Simulation summary

With vdW-DF-cx, we obtain for WZnAl2 in Pmm2 a mean atomic volume of 15.2 A^3/atom.
With r2SCAN, we obtain for trigonal Zr2N2Te in P-3m1 (+1.5% uniaxial strain along [11-20]) a mean atomic volume of 16.9 A^3/atom.